With DFT (r2SCAN), we obtain for the (101) face of Al4ScY3 (P4/mmm) (a half layer of Sc termination above Al) an out-of-plane displacement of outer scandium atoms (positive away from the slab centre) of -0.20 angstrom.
With r2SCAN+rVV10, we obtain for the (10-1) surface of C17H9Cl2NO3Pb (P-1) (ending in HCl (out of C2OH2Cl) over H (out of CH2), CH (out of CH2), C2OH (out of C2OH2Cl) and C) an out-of-plane displacement of outer hydrogen atoms (positive away from the slab centre) of 0.03 angstrom and an out-of-plane displacement of outer chlorine atoms (positive away from the slab centre) of -0.11 angstrom.